Crystal, Symmetry, Case, Theory, Result
SrNi2Zn3, "P6/mmm, No. 191", -, WC, density of states N(E) averaged over approximately E_F ± 0.4 eV 0.502 states/eV per atom
Cr4AlB6 MAB phase, -, -, r2SCAN+rVV10, density of states N(E) averaged over approximately E_F ± 0.4 eV 0.435 states/eV per atom
ordered MoVS2.5Te1.5, "P3m1, No. 156", "Sb_{Te} defect (site 1 of 3), 1 in 9", rVV10, density of states N(E) averaged over approximately E_F ± 0.4 eV 0.458 states/eV per atom; electron spin polarization in an energy window around E_F -18.98 %; total spin moment per cell 4.533 μ_B; maximum atom-resolved spin moment 0.714 μ_B
Sc2Ir3Rh3B4, "P2/m, No. 10", "Pd_{Rh} defect (site 1 of 3), 1 in 6", HSE06, density of states N(E) averaged over approximately E_F ± 0.4 eV 0.242 states/eV per atom